Hf₂RuPdSb₂ (hafnium ruthenium palladium antimonide) (I4̄2d, No. 122) by DFT (r2SCAN) => shear modulus 65.4 GPa, Young's modulus 171 GPa, Poisson ratio 0.31, density 10.7 g/cm³, hydrostatic bulk modulus 146 GPa, universal anisotropy index 0.05
LaRu2Ga2C (P4/mmm) by DFT (r2SCAN) => states at the Fermi level per eV per atom of its element (La 5d) 1.16, states at the Fermi level per eV per atom of its element (La 4f) 0.10, states at the Fermi level per eV per atom of its element (Ru 4d) 0.66, states at the Fermi level per eV per atom of its element (Ga 4s) 0.044, states at the Fermi level per eV per atom of its element (Ga 4p) 0.34, states at the Fermi level per eV per atom of its element (C 2p) 0.26
CaMnO2 (P4/mmm) by r²SCAN+U => electrons per atom (filled shells, Mn 3d) 5.2, band centre from the valence band top (filled shells, Mn 3d) -2.49 eV, electrons per atom (filled shells, O 2p) 5.3, band centre from the valence band top (filled shells, O 2p) -2.33 eV
TiVMoMn intermetallic (P4mm, No. 99) by DFT (r2SCAN) => interband ε2 (0.5 eV) 82, interband ε2 (0.75 eV) 51, interband ε2 (1 eV) 46, interband ε2 (1.25 eV) 39, interband ε2 (1.5 eV) 38, interband ε2 (2 eV) 26
Am₂O₆S (C2/c, No. 15) by DFT (r2SCAN) => volume 12.9 Å³/atom
C₆H₉FO₄ (P2₁2₁2₁, No. 19) by r²SCAN+rVV10 => energy of formation -0.59 eV/atom
ordered CaGa₀.₂₅Al₀.₇₅ (Pmm2, No. 25) by DFT (r2SCAN) => volume 27.1 Å³/atom
Mo₂YSbO₉ (C2/c, No. 15), 121Sb Mössbauer effect by DFT (r2SCAN) => isomer shift against InSb (Sb) -3.77 mm/s, quadrupole coupling (Sb) 17.49 mm/s, field gradient Vzz (Sb) -39.9 ×10²¹ V/m², field gradient's asymmetry (Sb) 0.05
Pt₂NiIn intermetallic (I4/mmm, No. 139) by DFT (r2SCAN) => interband ε2 (0.5 eV) 36, interband ε2 (0.75 eV) 30, interband ε2 (1 eV) 23, interband ε2 (1.25 eV) 23, interband ε2 (1.5 eV) 25, interband ε2 (2 eV) 22
YRhSi3 (Cmmm) by DFT (r2SCAN) => volume 17.7 Å³/atom
K3Ge(OH)S3·H2O (P-1) by DFT (r2SCAN) => elastic constant (C11) 40.2 GPa, elastic constant (C12) 16.2 GPa, elastic constant (C13) 8.7 GPa, elastic constant (C22) 28.6 GPa, elastic constant (C23) 10.3 GPa, elastic constant (C33) 36.7 GPa
Ba₂Te₂Se₅ (Imma, No. 74) by hybrid DFT (HSE06) => calculated band gap with spin-orbit coupling 0.00 eV
YTaGe (yttrium tantalum germanide) (I4/mmm, No. 139) by DFT (r2SCAN) => field gradient Vzz (Ge) -0.32 ×10²¹ V/m², field gradient's asymmetry (Ge) 0.00, quadrupole coupling size (Ge) 1.53 MHz, highest NQR line (Ge) 0.255 MHz
Pu₂C₂I (C2/c, No. 15) by DFT (r2SCAN) => cohesive energy 5.31 eV/atom, density 10.08 g/cm³, formation energy with spin-orbit coupling -0.689 eV/atom
Pd6Cu5In (Cmmm) by DFT (r2SCAN) => states at the Fermi level per eV per atom of its element (Pd 4d) 0.13, states at the Fermi level per eV per atom of its element (Cu 3d) 0.13, states at the Fermi level per eV per atom of its element (In 5s) 0.065, states at the Fermi level per eV per atom of its element (In 5p) 0.27
Rh2AuSi (P4/mmm) by DFT (r2SCAN) => permittivity at 633 nm (ε1) -0.45, permittivity at 633 nm (ε2) 22
C₅H₁₆CrN₂O₄ (P1̄, No. 2) by r²SCAN+rVV10 => hole mass (at 24° from a) 15 m_e, hole mass (at 21° from [1−10]) 20 m_e, hole mass (at 19° from the normal to the ab plane) 31 m_e
Ca₃AlAs₃ (calcium aluminum arsenide) (Pnma, No. 62) by DFT (r2SCAN) => bulk over shear modulus 1.53, longitudinal sound speed 5.11 km/s, transverse sound speed 3.03 km/s, mean sound speed 3.35 km/s, Debye temperature 343 K, minimum lattice thermal conductivity 0.73 W/(m K)
K2FeIrO6 (Fm-3m) by r²SCAN+U => mean Bader basin volume (K) 15.1 Å³, mean Bader basin volume (Fe) 7.6 Å³, mean Bader basin volume (Ir) 9.9 Å³, mean Bader basin volume (O) 12.1 Å³
TiAc₄O₄Se₄ (C2/m, No. 12) by DFT (r2SCAN) => mean Bader charge (Ac) 2.16 e, mean Bader charge (Ti) 2.00 e, mean Bader charge (O) -1.40 e, mean Bader charge (Se) -1.27 e
CuZrF₆ (copper(II) hexafluorozirconate) (I4/mmm, No. 139) by DFT (r2SCAN) => mean electron mass 1.70 m_e
Y₅BSe₄ (I4/m, No. 87) by DFT (r2SCAN) => calculated band gap 0.00 eV
Mg₅Ru intermetallic (C2/m, No. 12) by DFT (r2SCAN) => resistivity times mean free path along worst axis 19.8 ×10⁻¹⁶ Ω m²
La2Pt9In (Cmmm) by DFT (r2SCAN) => states at Fermi level with spin-orbit coupling 0.54 per eV per atom
ThIr₃B₂ (thorium iridium boride) (P6/mmm, No. 191) by DFT (r2SCAN) => largest spin moment within a sphere 0.10 μB
Ti₂TaNbC₄ (titanium tantalum niobium carbide) (P2/m, No. 10) by DFT (r2SCAN) => plasma frequency 5.99 eV, rms Fermi velocity 7.05 ×10⁵ m/s, resistivity times mean free path 10.0 ×10⁻¹⁶ Ω m², lowest plasma frequency 5.90 eV, highest plasma frequency 6.10 eV, resistivity times mean free path along best axis 9.71 ×10⁻¹⁶ Ω m²
Fe2ZrF8 (C2/m) by r²SCAN+U => largest spin moment within a sphere 3.43 μB
C₁₀H₁₃NO₃ (P1̄, No. 2) by r²SCAN+rVV10 => energy of formation -0.27 eV/atom
MnFe₆Ge₆ (manganese iron germanide) (Immm, No. 71) by DFT (r2SCAN) => resistivity times mean free path along worst axis 20.3 ×10⁻¹⁶ Ω m², spin polarisation of current 38 %
Y₈Si₃PTe₄ (R3̄m, No. 166) by r²SCAN+rVV10 => mean Bader basin volume (Y) 16.4 Å³, mean Bader basin volume (Si) 35.0 Å³, mean Bader basin volume (P) 32.9 Å³, mean Bader basin volume (Te) 40.2 Å³
CsMgScF6 (Imma) by DFT (r2SCAN) => bulk over shear modulus 1.55, longitudinal sound speed 5.12 km/s, transverse sound speed 3.01 km/s, mean sound speed 3.34 km/s, Debye temperature 392 K, minimum lattice thermal conductivity 0.96 W/(m K)
Sc₂AuAlC (scandium gold aluminum carbide) (P4/mmm, No. 123) by DFT (r2SCAN) => interband ε2 (3 eV) 12, interband ε2 (5 eV) 6.0